Calculated properties

r²SCAN+rVV10 predicts that PtV2Si2 (P4/mbm) has a density of states N(E) averaged over approximately E<sub>F</sub> ± 0.2 eV of 0.790 states/eV per atom.